Computed values

initially bare hexagonal La2O3(0001), after adsorbing 11.6 HF per nm² (1.20 nm² cell) was studied in r²SCAN+rVV10 (remark: a rebuilt layer, which a real surface needn't reach), where its mean net atomic charge (Bader) before modification, surface O that gains 1 added H neighbors equals -1.39 e, its Q_Bader (mean, after modification) of surface O bonded to 1 added H equals -1.33 e, its initial mean bond distance to back-bonded La neighbours, intact bonds, for surface O that takes up 1 added H equals 2.440 Å and its mean O–La back-bond length after modification, intact back bonds of surface O bonded to 1 added H equals 2.547 Å.
Within r²SCAN+rVV10, Cl-covered In0.5Ga0.5As(110) at a coverage of 12.3 Cl atoms/nm², starting from the clean surface (in-plane supercell area: 1.46 nm2) (remark: a rebuilt layer, which a real surface needn't reach; the alloy is an ordered stand-in) is found to have a mean Bader charge before the modification, lifted surface In bonded to 3 Cl of the added atoms of 0.74 e and a Bader charge after modification (mean), lifted surface In bonded to 3 added Cl of 1.33 e.
Within r²SCAN+rVV10, initially bare rutile-phase SnO2(110) with O replaced by Br (2 Br per O) at an areal density of 7.0 O nm⁻² (in-plane supercell area: 1.29 nm2) (remark: a rebuilt layer, which a real surface needn't reach; sensitive to the slab's thickness) is found to have a mean net atomic charge (Bader) before modification, surface Sn that gains 1 added Br neighbors of 2.56 e, a Q_Bader (mean, after modification) of surface Sn bonded to 1 added Br of 2.43 e, an initial mean bond distance to back-bonded O neighbours, intact bonds, for surface Sn that takes up 1 added Br of 2.063 Å and a mean Sn–O back-bond length after modification, intact back bonds of surface Sn bonded to 1 added Br of 2.030 Å.
the β-Si3N4(0001) surface with OH and NH densities of 6.0 and 6.0 per nm², after 2.7 HF per nm² were adsorbed (in-plane supercell area: 1.50 nm2) was studied in r²SCAN+rVV10 (remark: a rebuilt layer, which a real surface needn't reach; the starting surface has a lower form), where its mean net atomic charge (Bader) before modification, surface Si that gains 1 added F neighbors equals 3.23 e, its Q_Bader (mean, after modification) of surface Si bonded to 1 added F equals 3.27 e, its initial mean bond distance to back-bonded N neighbours, intact bonds, for surface Si that takes up 1 added F equals 1.735 Å and its mean Si–N back-bond length after modification, intact back bonds of surface Si bonded to 1 added F equals 1.716 Å.